SnGe2Se2Te (#156), uniaxially strained by +1.5% along [11-20], zero transverse strain | GGA-PBE | calculated Eg (direct): 0.442 eV
AlLi (#187), at the lattice parameters of AlZn | GGA-PBE | density of electronic states g(E) within roughly 0.2 eV on either side of the Fermi level: 0.271 states/eV per atom | ⟨vF⟩: 9.508 10⁵ m/s
ordered Hf0.5Zr0.5O2 (#115), P = 6 GPa | r2SCAN meta-GGA | average volume per atom: 11 Å^3/atom
LuAl2GaO6 (R3) | PBE+D3(BJ) | average electron effective mass: 0.36 m0
ordered Si0.5Ge0.25Sn0.25 (#25) | GGA-PBEsol (remark: without LO-TO splitting) | highest Γ-point phonon frequency: 446 1/cm
TiCoGe (#189) | DFT-LDA (remark: doubtful: it includes the strain energy of another functional's geometry) | E_form: -0.7 eV/atom
TaS2, sheet | GGA-PBE | E_vac − EF: 6.0 eV
Cu2ZnSiO4 (#164) | rigid-ion Morse (force field) (remark: without LO-TO splitting) | highest Γ-point phonon frequency: 1098 1/cm
4H-zinc monosulfide, under biaxial strain of +0.8% in the (0001) plane | HSE03 | calculated Eg (direct): 3.231 eV [lab value: unstrained ZnS (4H, P63mc): band gap 3.85 eV]
MnFe5Se6 (#164) | DFT-LDA | average volume per atom: 14 Å^3/atom
ordered Hf0.5Ti0.5AsBr, sheet, ε_biax = +2% in plane | GGA-PBE | average nearest-neighbour interatomic distance: 2.623 Å | geometric thickness (center to center of the outermost atoms): 3.188 Å | shortest Hf nearest-neighbour distance: 2.613 Å | d_max from Hf to its first coordination shell: 2.849 Å
ZrMoIr2Si2 (#26), P = 8 GPa | revTPSS | average volume per atom: 14 Å^3/atom
ordered SnS1.5Se0.5 (#11), under biaxial strain of -2.25% in the (001) plane | PET-OMat-S+D3(BJ) (machine-learned potential) | average volume per atom: 23 Å^3/atom
CaAl2ZrO6 (#123) | AM05 | calculated VBM–CBM gap: 1.8 eV
berndtite (stannic sulfide) (#164), uniaxial strain ε = +2% along [1-100] | PBE+D3(BJ) | average volume per atom: 23 Å^3/atom
ZrAg5Sn2 (#25), under biaxial strain of -1% in the (100) plane | r2SCAN meta-GGA | lattice parameter a: 4.749 Å | b-axis length: 5.872 Å | unit cell dimension c: 5.574 Å | crystal density: 9.273 g/cm3 | average nearest-neighbour interatomic distance: 2.917 Å | shortest Sn nearest-neighbour distance: 2.931 Å